Computed values

amorphous InGaZnO4 cooled from the melt at 3 K/ps, O atom (bonded to 1 In, 1 Ga and 2 Zn; 2.99 Å from the defect) at interstitial H (charge -1; as H on metal; nearest metals Ga at 1.7 Å, Zn at 1.9 Å, Ga at 2.4 Å, Ga at 2.6 Å and Ga at 3.2 Å); r²SCAN (remark: such values missed their lab check; a learned potential made the glass; usually not the lowest form at this charge); ¹⁷O quadrupole coupling constant (C_Q) -1.94 MHz; quadrupolar asymmetry parameter η_Q 0.87